Simulation summary

spiroffite (Mn2Te3O8) | r2SCAN+rVV10 | shear modulus: 26 GPa | Young's modulus: 67 GPa
RbCdGeAs2 (P-1) | r2SCAN+rVV10 | shear modulus: 18 GPa | Young's modulus: 46 GPa
In7V8WO32 (C2/m, #12) | r²SCAN | shear modulus: 45 GPa | Young's modulus: 116 GPa
HfCuGe2 (P4/nmm, #129) | r²SCAN | shear modulus: 78 GPa | Young's modulus: 195 GPa
AgPSe (Pnma) | r2SCAN+rVV10 | shear modulus: 11 GPa | Young's modulus: 30 GPa
ZrMoGe (Pnma) | r2SCAN+rVV10 | shear modulus: 99 GPa | Young's modulus: 252 GPa
Hf4NiBi2 (I4/mcm, #140) | r²SCAN | shear modulus: 45 GPa | Young's modulus: 115 GPa
Zr5Sn3 (P63/mcm) | r2SCAN+rVV10 | shear modulus: 61 GPa | Young's modulus: 155 GPa
SrLaCuS3 (Pnma, #62) | r²SCAN | shear modulus: 38 GPa | Young's modulus: 95 GPa
ordered Zr0.5Ti0.5Si (Pmn21, #31) | GGA-PBEsol | shear modulus: 101 GPa | Young's modulus: 249 GPa
Sc3Rh5B2 (P4/mbm) | r²SCAN | shear modulus: 93 GPa | Young's modulus: 239 GPa
Zr3O (R32, #155) | r²SCAN | shear modulus: 67 GPa | Young's modulus: 173 GPa
zinc-blende GeSi (F-43m) | r2SCAN+rVV10 | shear modulus: 64 GPa | Young's modulus: 154 GPa
Nd2Zn15Ge2 (R-3m) | r²SCAN | shear modulus: 49 GPa | Young's modulus: 123 GPa
LaFeRhSi2 (I-4m2, #119) | r²SCAN | shear modulus: 68 GPa | Young's modulus: 170 GPa
Te (P3121, #152) | r²SCAN | shear modulus: 11 GPa | Young's modulus: 27 GPa [experiment: shear modulus 16 GPa (trigonal), Young's modulus 40 GPa (hexagonal)]
MnRh36Sn23 (R3) | r²SCAN | shear modulus: 49 GPa | Young's modulus: 134 GPa
La3Ni4P4O2 (I4/mmm) | GGA-PBEsol | shear modulus: 59 GPa | Young's modulus: 151 GPa
CuInSnSe4 (I-4) | r2SCAN+rVV10 | shear modulus: 19 GPa | Young's modulus: 49 GPa
CoPSe (Pbca) | GGA-PBEsol | shear modulus: 113 GPa | Young's modulus: 273 GPa
TiGeTe4 (Cmc21, #36) | r2SCAN+D4 | shear modulus: 19 GPa | Young's modulus: 46 GPa
ThNbN3 (Cmcm, #63) | r²SCAN | shear modulus: 69 GPa | Young's modulus: 183 GPa
Zr2Co17 (R-3m, #166) | r²SCAN | shear modulus: 81 GPa | Young's modulus: 212 GPa
Ba2Ti6O13 (C2/m) | r²SCAN | shear modulus: 71 GPa | Young's modulus: 182 GPa
Fe31Ga (Fm-3m) | r²SCAN | shear modulus: 61 GPa | Young's modulus: 164 GPa
BaV2O6 (Pnma, #62) | r²SCAN | shear modulus: 34 GPa | Young's modulus: 86 GPa
Zr9C2N4 (P-3c1, #165) | r²SCAN | shear modulus: 100 GPa | Young's modulus: 256 GPa
TaNbN (P4/nmm, #129) | r²SCAN | shear modulus: 111 GPa | Young's modulus: 294 GPa
Ni13Zn3 (Amm2, #38) | r²SCAN | shear modulus: 83 GPa | Young's modulus: 219 GPa
TiFeAl (Amm2, #38) | r²SCAN | shear modulus: 78 GPa | Young's modulus: 194 GPa
PSe (Pbcn, #60) | r2SCAN+D4 | shear modulus: 10 GPa | Young's modulus: 25 GPa
Mg3Hf2Ni2 (Cmmm, #65) | r²SCAN | shear modulus: 43 GPa | Young's modulus: 107 GPa